Within DFT (r2SCAN), an In atom (with a share of the trapped electrons; neighbours O at 2.22, 2.28, 2.29 and 2.44 Å; nearest metal Zn at 2.57 Å; 2.66 Å from the defect) at interstitial H (charge -1; as a hydroxyl; nearest metals Ga at 2.4 Å, In at 2.4 Å, Zn at 2.4 Å, In at 2.7 Å and Ga at 3.4 Å) in amorphous InGaZnO4 (cooled at 3 K/ps) (remark: a learned potential made the glass; metals trap two of the electrons, and in HSE06 such forms are almost never as stable as charge +1; includes a lasting rearrangement of the glass) is found to have a defect-induced increase in the s-electron population of the atom's sphere of 0.22.